First-principles data

* r-BN (No. 160), under 4.5 GPa: rVV10 (remark: doubtful) reciprocal of the direction-averaged inverse hole effective mass 0.911 m_e
* C$_6$H$_{22}$F$_4$N$_2$Sn (No. 2): PBEsol+D3(BJ) (remark: doubtful) reciprocal of the direction-averaged inverse hole effective mass 6.369 m_e
* Ga$_5$N$_3$As$_2$ (No. 5): HSE (remark: doubtful) reciprocal of the direction-averaged inverse hole effective mass 0.316 m_e
* Li2PbSnS2Se2 (P2), P2 order with 44% unlike pairs: HLE16 reciprocal of the direction-averaged inverse hole effective mass 0.976 m_e
* LaYSiN2O2 (P3m1): LDA reciprocal of the direction-averaged inverse hole effective mass 1.711 m_e
* BaCaMg4As4 (Cmme): GGA-PBEsol (remark: doubtful: the gap is so narrow that the bands may be inverted) reciprocal of the direction-averaged inverse hole effective mass 0.387 m_e
* Al$_2$GaInCu$_4$S$_8$ (No. 38), [100] axis strained uniaxially by +1%: GGA-PBEsol reciprocal of the direction-averaged inverse hole effective mass 0.424 m_e, E$_{strained}$ − E$_{unstrained}$ 0.517 meV/atom, uniaxial stress (tension positive) 0.959 GPa
* Sc$_2$Sr$_2$O$_5$ (No. 123), [100] axis strained uniaxially by -3%: vdW-DF2 (remark: doubtful) reciprocal of the direction-averaged inverse hole effective mass 1.257 m_e
* AlGaN$_2$ (No. 29): r²SCAN reciprocal of the direction-averaged inverse hole effective mass 0.651 m_e
* MgCd2HgS4 (I-42m), -0.8% uniaxial strain along [100]: vdW-DF3-opt2 reciprocal of the direction-averaged inverse hole effective mass 0.348 m_e, E$_{strained}$ − E$_{unstrained}$ 0.124 meV/atom, uniaxial stress (tension positive) -0.195 GPa
* Al$_6$AsP$_5$ (No. 8), [001] axis strained uniaxially by -1%: r²SCAN reciprocal of the direction-averaged inverse hole effective mass 0.381 m_e, E$_{strained}$ − E$_{unstrained}$ 0.907 meV/atom, uniaxial stress (tension positive) -1.357 GPa
* Zn$_3$Cd$_5$Se$_6$Te$_2$ (No. 160): r²SCAN (remark: doubtful: the gap is so narrow that the bands may be inverted) reciprocal of the direction-averaged inverse hole effective mass 0.246 m_e
* Sn$_2$TeO$_6$ (No. 162): TASK reciprocal of the direction-averaged inverse hole effective mass 3.402 m_e
* PbSnCaSrTe$_4$ (No. 10), [010] axis strained uniaxially by +3%: r²SCAN reciprocal of the direction-averaged inverse hole effective mass 0.306 m_e
* Be3Zn2CdSe3Te3 (Cm): r²SCAN reciprocal of the direction-averaged inverse hole effective mass 0.290 m_e
* Ag$_2$SiO$_3$ (No. 19), [010] axis strained uniaxially by +0.8%: GGA-PBEsol reciprocal of the direction-averaged inverse hole effective mass 1.674 m_e, E$_{strained}$ − E$_{unstrained}$ 0.048 meV/atom, uniaxial stress (tension positive) 0.324 GPa